Crystal & Symmetry & Functional & Highest principal refractive index n$_{max}$ (λ → ∞) & Effective single-oscillator energy [eV] \\
\hline
SbSe$_2$ & C2/m & r²SCAN+rVV10 with the gap of HSE06, with independent particles & 4.03 & 2.7 \\
zinc-blende aluminum arsenide & F-43m & r²SCAN with the gap of HSE06, with independent particles & 2.84 & 5.1 \\
rock-salt magnesium sulfide & Fm-3m & r²SCAN with the gap of HSE06, with independent particles & 2.25 & 7.6 \\
Pb8Ti8O23 & Pm & r²SCAN with the gap of HSE06, with independent particles & 2.68 & 3.4 \\
Ba4Bi2O & I4mm & r²SCAN with the gap of HSE06, with independent particles & 2.97 & 2.8 \\
Ba2CaTeO6 & Fm-3m & r²SCAN with the gap of HSE06, with independent particles & 1.88 & 11.0 \\
alpha-bismuth oxide & P2$_1$/c & r²SCAN with the gap of HSE06, with independent particles & 2.39 & 6.7 \\
AgAsS$_2$ & Pnma & r²SCAN with the gap of HSE06, with independent particles & 3.41 & 3.9 \\
BaAg2Te2 & Pnma & r²SCAN with the gap of HSE06, with independent particles & 3.02 & 3.7 \\
Zn$_5$Se$_4$S & I-4 & r²SCAN+rVV10 with the gap of HSE06, with independent particles & 2.43 & 6.2 \\
CALYO & I4mm & r²SCAN with the gap of HSE06, with independent particles & 1.91 & 11.1 \\
La$_3$BiO$_7$ & Cmcm & r²SCAN with the gap of HSE06, with independent particles & 2.07 & 8.0 \\